[r2SCAN ΔSCF on r2SCAN+rVV10 geometries] clean monoclinic HfO₂(1̄11) surface, F atom (bonded to B, and to Hf of the surface; one of 2 alike) of intact adsorbed BF3, coverage 0.76 per nm² (remark: its lab check passed, but had no case like this): F 1s binding energy (referenced to the vacuum level of the adsorbate-free surface, calibrated to one measured line) = 691.41 eV
[r²SCAN] Ni3Si in Pm-3m, dissolved Ir, rich limits set by the pure elements or spontaneous vacancies, ignoring other compounds (remark: not checked against measurements): Ni-rich equilibrium activation enthalpy of interstitial diffusion, with its most stable site as the zero of energy = 4.99 eV, Si-rich equilibrium activation enthalpy of interstitial diffusion, with its most stable site as the zero of energy = 5.57 eV